Calculated properties

Formula, System, Method, Remark, Calculated VBM–CBM gap of the slab before the recoil kick [eV]
initially clean Si(100)-p(2×2) (asymmetric dimers) with 3.4 HCl/nm² added, "recoil ejection of Cl from the surface, outermost Cl atom with 1 Cl-Si bond to the surface, recoil along the outward surface normal, 1.18 nm² cell, 0 K", r2SCAN meta-GGA, on a coarse k-mesh that may miss the band edges, 1.63